formula; symmetry; case; functional; remark; result
tetragonal BeHg4Se5; I-4, tetragonal; biaxially strained by +1% in the (001) plane; PBEsol; -; volume per atom 26.0 Å³ per atom
rhombohedral Na2PbSnCl6; R3, rhombohedral; -; r²SCAN+rVV10+SOC; -; E_f -1.59 eV per atom
CaPtSiGe2; I4mm; +2.4% biaxial strain in the (110) plane; SCAN+rVV10; -; volume per atom 18.9 Å³ per atom
tetragonal Sc2PdAu; P4/mmm, tetragonal; -; HSE06; without LO-TO splitting; highest Γ-point phonon frequency 263 cm^-1
InGaBP3; P3m1; -2% uniaxial strain along [0001]; PBEsol; -; "unit cell dimension a 3.746 Å; unit cell dimension c 9.182 Å; D_calc 4.291 g/cm^3; mean nearest-neighbour distance 2.188 Å; shortest B–neighbor distance in the first coordination shell 1.924 Å; first-shell B bond distance (max.) 1.924 Å"
triclinic Al2Te2BrI; P1, triclinic; -; GW (G0W0@PBEsol); -; calculated E_gap 3.05 eV
tetragonal Ba2HfSe4; I4/mmm, tetragonal; (001) plane strained biaxially by +1.5%, remaining dimensions unchanged; r2SCAN; -; "E(ε) − E(0) 5.421 meV per atom; average in-plane normal stress (+ tensile, − compressive) 1.777 GPa"
Ta4Pt; I4/m; -; PET-OMat-S (machine-learned potential); -; E_f -0.27 eV per atom
orthorhombic MgCdZn4Se2Te4; C222, orthorhombic; shear strain of +3.6% between the [100] and [010] directions; PBEsol; -; calculated E_gap 1.02 eV
rhombohedral SrAg2PbCl6; R-3, rhombohedral; -; HSE06; -; "unit cell dimension a 7.167 Å; unit cell dimension c 20.29 Å; D_calc 3.993 g/cm^3; mean nearest-neighbour distance 2.715 Å; shortest Cl–neighbor distance in the first coordination shell 2.668 Å; first-shell Cl bond distance (max.) 3.028 Å"
monoclinic GeCu2O4; C2/c, monoclinic; -; LDA; -; calculated E_gap 0.00 eV
triclinic LiSe8; P-1, triclinic; -; HSE06+D3(BJ); -; density of states within about 0.2 eV of the Fermi energy 0.128 states/eV per atom